C on O's site with added H near the interface of amorphous HfO2 on amorphous InGaZnO4, 3.1 Å into the amorphous InGaZnO4 from interface 1
functional: HSE06
remark: one site in one model; its depth differs with its charge; this method missed its lab check
isotropic C-13 hyperfine coupling of the atom with the largest spin density, charge state 0: 87.9 MHz

near-interface V_Si at SiO2/4H-SiC(1-100), 4H-SiC side of interface 1, depth 3.7 Å, site with 4 C neighbors
functional: HSE06
remark: one site in one model; the defect moves or rebonds away from this site; this method missed its lab check
isotropic C-13 hyperfine coupling of the atom with the largest spin density, charge state +1: 116.1 MHz

C interstitial near the Al2O3/4H-SiC(0001) interface, 3.6 Å into the 4H-SiC from interface 2, the C face, (000-1), of 4H-SiC against Al2O3, bonded to 1 C + 3 Si at charge +2, bonded to 1 C + 3 Si at charge -2
functional: HSE06
remark: one site in one model; this method missed its lab check
isotropic C-13 hyperfine coupling of the atom with the largest spin density, charge state -1: 78.3 MHz